Formula, Symmetry, Functional, ρλ product along the least favorable axis [×10⁻¹⁶ Ω m²]
IrRhGe4, C2/c, r2SCAN meta-GGA, 12.4